Calculated properties

hydroxylated monoclinic ZrO2(-111), with 4.5 bridging OH per nm², reaction O-H* + (O)2Zr(NEtMe)2* → (O)3Zr(NEtMe)* + HNEtMe (later ligand exchange; following O-H* + Zr(NEtMe)4 → O-Zr(NEtMe)3* + HNEtMe and then O-H* + O-Zr(NEtMe)3* → (O)2Zr(NEtMe)2* + HNEtMe; the grafted Zr is bonded to four O of the surface), 1.33 nm² cell; RPBE//r2SCAN+rVV10 (remark: not checked against measurements; the initial surface has a lower form); reaction energy (to the separated products, at the best site found) -0.95 eV